First-principles data

Q: What does ωB97M-V//r²SCAN+rVV10 give for the reaction O-Zr(NEtMe)3* + H2O → O-Zr(NEtMe)2(OH)* + HNEtMe (co-reactant's ligand exchange; following O-H* + Zr(NEtMe)4 → O-Zr(NEtMe)3* + HNEtMe; the grafted Zr is bonded to one O and one OH of the surface) on amorphous Ta<sub>2</sub>O<sub>5</sub> with an areal OH density of 4.7 groups/nm² (cell cross-section 1.27 nm² parallel to the surface) (remark: not checked against measurements; one patch of a glass that a learned potential made)?
A: The precursor-state adsorption energy before reaction (negative = bound) is -0.72 eV and the reaction energy ΔE, separated reactants → separated products, at the most favorable site found is -0.83 eV.

Task: estimate the DFT-r2SCAN result for tetragonal P42/nmc ZrO<sub>2</sub> with Ge and Sn substituting 3.12% and 3.12% of the cations, respectively (zero pressure, one Zr<sub>30</sub>GeSnO<sub>64</sub> SQS) (remark: not checked against measurements).
Answer: calculated E<sub>g</sub> (counting any defect levels) 4.55 eV

Q: What does DD-PBE0 on HSE06 geometries give for an Au-for-Si substitution (AuSi) in 3C-SiC in F-43m, no. 216 (3C polytype, charge -1, spin 1, about C3v symmetry, nucleus: Si with 4 C at 1.82 to 1.90 Å, 3.06 Å from the atom with the most spin, mean of 3 alike) (remark: the ground state is unsure)?
A: The site spin magnetisation (Voronoi-cell integration) is 0.013 electrons.

Q: What does LAK ΔSCF on r²SCAN geometries give for a Zn atom (neighbours O at 1.99, 2.01, 2.03 and 2.08 Å; nearest metal Zn at 2.96 Å; 2.26 Å from the defect) at interstitial H (charge +1; as a hydroxyl; nearest metals Zn at 2.3 Å, Zn at 2.3 Å, Zn at 2.6 Å, In at 2.6 Å and In at 2.8 Å) in amorphous In-Zn oxide (In:Zn = 1:1) (remark: not checked against measurements; a learned potential made the glass; without the cell's charged background, about 0.2 eV higher per unit of positive charge)?
A: The Zn 2p core-level binding energy shift relative to the Zn average in the defect-free film is 0.49 eV.